ReO3-type WO3 by LDA => energy relative to the Pbca structure 22.63 meV/atom